First-principles data

ZrNi4Au in F-43m by r²SCAN => frequency of the lowest Γ-point optical mode (negative values denote imaginary frequencies) 124.6 cm^-1
cubic antiperovskite Sr3SnO by MS0 => volume per atom 28 Å³ per atom
HfZrTiS6 in Cm, +2.4% uniaxial deformation along [010] by rVV10 => volume per atom 22 Å³ per atom
GaAlAs2 in Pmc21 by r²SCAN => a 4.004 Å, cell length b 6.922 Å, c lattice constant 6.589 Å, ρ_calc 4.483 g/cm³, mean nearest-neighbour (NN) spacing 2.453 Å
CdMgZnTe3 in Cc by DD-PBE0 => theoretical VBM–CBM gap 2.3 eV
CdRuNiPb in F-43m by r2SCAN-L => mean density of states in a window of roughly ±0.2 eV centred on EF 0.696 states/eV per atom, average vF 3.791 10⁵ m/s
Ga3AlP3N in R3m by PBEsol => G_Hill 52.82 GPa, E_Hill 134.4 GPa, stiffness matrix element C11 170.0 GPa, stiffness matrix element C12 65.72 GPa, stiffness matrix element C13 50.81 GPa, stiffness matrix element C33 212.6 GPa
MgScCu in P-62m, on the lattice of MgScRh by PBEsol => mean density of states in a window of roughly ±0.2 eV centred on EF 0.947 states/eV per atom
YScGaN3 in P3m1, +0.5% uniaxial deformation along [1-100] by PET-OMat-S (machine-learned potential) => E(ε) − E(0) 0.087 meV/atom, uniaxial stress σ (positive in tension) 0.473 GPa
PdFeOTe in P4/nmm by mBEEF (remark: doubtful: it relaxed to a cell whose proportions differ from the given one's by over 8%) => total magnetic moment per atom 1.1 μ_B/atom
MgHgTe2 in P3m1 by SG4 => bulk modulus K 39 GPa
HgZn4Te5 in R3m, at 0.5 GPa by HSE06 => a 4.386 Å, c lattice constant 53.86 Å, ρ_calc 6.106 g/cm³, mean nearest-neighbour (NN) spacing 2.667 Å, shortest bond length from Zn to its first coordination sphere 2.646 Å, distance from zinc to the furthest atom in its first coordination sphere 2.674 Å
SrAuSn in P4/nmm by HSE06 (remark: without LO-TO splitting) => ω_max(Γ) 136 cm^-1
RbKS5 in Cm, at a pressure of 4.5 GPa by PBEsol => theoretical VBM–CBM gap 1.0 eV
MgPb4Se5 in Immm by PET-MAD-S 1.6 (machine-learned potential) => volume per atom 28 Å³ per atom
Mg6InAl in Amm2 by PET-OMAD-S (machine-learned potential) => frequency of the lowest Γ-point optical mode (negative values denote imaginary frequencies) 74.14 cm^-1